r2SCAN+rVV10 predicts that a single Ar atom on free-standing monolayer 1H-WSe$_2$ with two Se vacancies, one per face, as close together as possible (remark: bonds of the sheet break open; new bonds form within the sheet) has a zero-point correction to the energy relative to the free gas (at the transition state for passing through) of 0.025 eV.